Task: estimate the DFT (r2SCAN) result for cubic SrPb$_{2}$O$_{3}$ (P2$_{1}$3, no. 198).
Answer: computed energy band gap 1.88 eV

When GaN (F-43m) is measured, the band gap is 3.3 eV (zincblende, 0 K).
Task: estimate the hybrid DFT (HSE06) result for zinc-blende GaN (F-43m).
Answer: computed energy band gap 3.00 eV